Calculated properties

Pd4Nb5P4 [No. 87] by r2SCAN → magnetization M 0.0 μ_B/atom
GaCdAgTe3 [No. 8] by r2SCAN+rVV10 → magnetization M 0.0 μ_B/atom
Au4Ta [No. 87] by r2SCAN → magnetization M 0.0 μ_B/atom
BaP3 [No. 12] by r2SCAN → magnetization M 0.0 μ_B/atom
zincblende gallium(III) phosphide [No. 216] by r2SCAN+rVV10 → magnetization M 0.0 μ_B/atom
rhombohedral lanthanum orthoferrite by r2SCAN+U → magnetization M 0.0 μ_B/atom; vs lab value: LaFeO3 (orthorhombic perovskite, Pnma): saturation moment per atom = 0.0088 μB (single crystal, in a saturating field, weak ferromagnetic moment of canted antiferromagnet)
arsenic(II) sulfide (As4S4) [No. 15] by r2SCAN+rVV10 → magnetization M 0.0 μ_B/atom
GaRhY [No. 62] by PBEsol → magnetization M 0.0 μ_B/atom